DFT results

| compound | system | functional | remark | result |
|---|---|---|---|---|
| near-interface oxygen vacancy in a-SiO2/a-InGaZnO4, structural model 2 | interface 1, depth 6.6 Å into a-InGaZnO4, CN(Ga) = 3, CN(In) = 1 | hybrid DFT (HSE06) | one site in one model; a metastable level; the glass itself may hold the carrier; this method missed its lab check; includes rebonding | energy of the vertical +1 → 0 charge transition level measured from the valence band edge of amorphous InGaZnO4 3.01 eV; E_rel (q: +1 → 0, after the vertical transition) 1.03 eV; energy of the vertical 0 → +1 charge transition level measured from the valence band edge of amorphous InGaZnO4 0.38 eV; E_rel (q: 0 → +1, after the vertical transition) 1.60 eV; mass-weighted atomic displacement on charge capture or emission, ΔQ (+1/0) 11.9 amu^½ Å |
| interstitial H near the interface of amorphous HfO2 on amorphous InGaZnO4 | 0.3 Å into the amorphous HfO2 from interface 1, bonded to 1 O at charge +1, bonded to 1 In + 1 Zn at charge -1 | hybrid DFT (HSE06) | one site in one model; a metastable level; its depth differs with its charge; this method missed its lab check; includes rebonding | energy of the vertical -1 → 0 charge transition level measured from the valence band edge of amorphous InGaZnO4 0.47 eV; E_rel (q: -1 → 0, after the vertical transition) 0.60 eV; mass-weighted atomic displacement on charge capture or emission, ΔQ (0/-1) 18.6 amu^½ Å |